Task: estimate the DFT (LDA) result for CaMgS2 in P4/mmm (+2.4% biaxial strain in the (001) plane).
Answer: atomic volume 20.3 A^3/atom

Q: What does DFT-PBEsol give for MgAs2P2 in P2_1/c, No. 14?
A: The B0 is 54 GPa.